First-principles data

CdZn₂O₃ in R3, #146 was studied in PBE+D3(BJ) (remark: doubtful: it includes the strain energy of another functional's geometry), where its formation energy from the elements equals -1.3 eV per atom. Mn₂V₂O₇ in C2/m, #12 was studied in DFT (PBEsol), where its formation energy from the elements equals -2.1 eV per atom. TiSiC₂ in P6₃mc, #186 was studied in SevenNet-0 (machine-learned potential), where its formation energy from the elements equals -0.3 eV per atom. CdHgZn₂S₄ in R3m, #160 was studied in MACE-MPA-0 (machine-learned potential), where its formation energy from the elements equals -0.6 eV per atom.